The point defect Cd_Si in silicon (charge -1, spin 1/2, about Cs symmetry, nucleus: Si with 4 Si at 2.35 to 2.36 Å, 6.07 Å from the atom with the most spin, mean of 2 alike) was studied in DD-PBE0 on HSE06 geometries (remark: sensitive to the k-mesh; the isotropic part lacks core polarization), where its ²⁹Si isotropic hyperfine coupling constant equals -9.14 MHz and its anisotropic ²⁹Si hyperfine constant b (A∥ = a + 2b) equals -3.50 MHz.
Within optB88-vdW//r2SCAN+rVV10, the reaction [C2F3O2]* + Ru(tmm)(CO)3 → [C2F3O2]Ru(tmm)(CO)2* + CO (Ru(tmm)(CO)3 = tricarbonyl(trimethylenemethane)ruthenium) at a full inhibitor layer of CF3COOH (bound by CF3COOH + OH* → C2O2F3* + H2O; 3.4 per nm²), less one molecule per cell, on amorphous SiO2 with 4.1 OH per nm² (1.45 nm² cell) (remark: not checked against measurements; an unconfirmed saddle; one patch of a glass that a learned potential made; the slab has a lower form) is found to have a transition-state level, with the zero of energy at the separated reactants of 0.90 eV and an activation barrier from the adsorbed state of 1.71 eV.
Within r2SCAN+rVV10, initially clean InP(110) with 6.1 adsorbed HF molecules per nm² (surface area of 1.47 nm² per cell) (remark: from a provisional projection) is found to have a mean F-In ICOHP (added F bonded to 1 H and 1 In) of -3.01 eV, a mean F-In bond order ICOBI (added F bonded to 1 H and 1 In) of 0.31, a mean F-H ICOHP (added F bonded to 1 H and 1 In) of -5.85 eV and a mean F-H bond order ICOBI (added F bonded to 1 H and 1 In) of 0.41.
Within HSE06-D3(BJ)//r2SCAN+rVV10, the reaction C4H12NOSi* + H* → C4H13NOSi at a full inhibitor layer of bis(dimethylamino)dimethylsilane (bound by SiMe2(NMe2)2 + H* → SiC4H12N* + C2H7N; 1.7 per nm²) on amorphous HfO2 with 6.7 OH per nm² (1.19 nm² cell) (remark: r2SCAN+rVV10 missed its lab check on layers' densities and losses; one patch of a glass that a learned potential made) is found to have a barrier height of 1.04 eV, an energy of reaction to the adsorbed products of 0.99 eV, a reaction energy with products at infinite separation of 2.67 eV and a reaction energy for desorption of the gaseous product of 1.68 eV.
Within PBE0-D3(BJ)//ωB97X-D3(BJ), AlCl2⁻ formation through loss of neutral OCH2CF3 in DEA to gaseous AlCl2(OCH2CF3) (remark: not checked against measurements) is found to have a minimum energy thermochemically required for the reaction at 0 K of 2.51 eV.
the gas-phase reaction TiEtCl3 → TiHCl3 + C2H4 was studied in transition-state theory on ωB97M-V//PBE0-D3(BJ) (remark: not checked against measurements; the saddle lies below the separated products), where its log10 of the high-pressure-limit unimolecular rate constant k∞ in s⁻¹ at 200 °C equals -2.8, its log10 of the high-pressure-limit unimolecular rate constant k∞ in s⁻¹ at 300 °C equals 0.0 and its log10 of the high-pressure-limit unimolecular rate constant k∞ in s⁻¹ at 400 °C equals 1.9.
the reaction SiClF* → SiCl* + F* on Si/Ti-terminated C54-TiSi2(131) (axes a < b < c) was studied in RPBE//rev-vdW-DF2, where its forward barrier Ea,fwd, referenced to the adsorbed reactant equals 0.16 eV.
A Ga atom (bonded to 5 O; 3.72 Å from the defect) at an O vacancy (charge 0; the missing O was bonded to 1 In and 2 Ga; nearest metals Ga at 1.6 Å, In at 1.7 Å, Ga at 2.5 Å, Zn at 3.0 Å and Ga at 3.5 Å) in amorphous InGaZnO4 of low density (5.53 g/cm³) was studied in r2SCAN (remark: not checked against measurements; a learned potential made the glass; with the core hole its sign may differ), where its initial-state Ga 1s core-level binding energy shift relative to the Ga average in the defect-free film equals 0.35 eV and its Ga 1s BE shift (initial state only, same atom, defective minus pristine) equals -0.08 eV.
Within PBE0-D3(BJ)//ωB97X-D3(BJ), the gas-phase dissociative ionization e⁻ + TeO2Br → TeO2⁺ + Br + 2 e⁻ (remark: not checked against measurements) is found to have a minimum energy thermochemically required for the reaction at 0 K of 11.65 eV.
the reaction acac* + CH3CH2OH* → Hacac* + CH3CH2O* on Ru(0001) (Hacac: acetylacetone (enol), acac: acetylacetonate) was studied in optB88-vdW//rev-vdW-DF2 (remark: not checked against measurements), where its energy change of the surface reaction, each species adsorbed on its own equals -0.15 eV.
An O atom (bonded to 2 In and 1 Zn; 3.35 Å from the defect) at interstitial H (charge -1; as H on metal; nearest metals Zn at 1.7 Å, In at 1.8 Å, In at 3.1 Å, Zn at 3.1 Å and In at 3.3 Å) in amorphous In-Zn-O with In:Zn = 1:1 was studied in r2SCAN (remark: not checked against measurements; a learned potential made the glass; usually not the lowest form at this charge; includes a lasting rearrangement of the glass; without the cell's charged background, about 0.2 eV higher per unit of positive charge; with the core hole its sign may differ), where its initial-state O 1s core-level binding energy shift relative to the O average in the defect-free film equals -0.38 eV and its O 1s BE shift (initial state only, same atom, defective minus pristine) equals -0.03 eV.
Within PBE0-D3(BJ), gaseous MoCl4(thf)2 (thf: tetrahydrofuran) is found to have a Mo-Cl internuclear separation (center-ligand) of 2.357 angstrom, a Mo-O internuclear separation (center-ligand) of 2.054 angstrom, a q(Mo) of the central atom, IAO of 1.27 e and a net Bader charge on the Mo center of 2.08 e.